| formula | symmetry | system | method | result |
|---|---|---|---|---|
| palladium fluoride (PdF4) | Fdd2 | (001) plane strained biaxially by +1.6% | r²SCAN | longest Pd–neighbour distance in the first coordination sphere 2.032 Å; strain perpendicular to the (001) plane -2.185 % |
| strontium palladium oxide (SrPdO3) | C2/m | (010) plane strained biaxially by +2% | r²SCAN | longest Pd–neighbour distance in the first coordination sphere 2.038 Å; strain perpendicular to the (010) plane -1.279 % |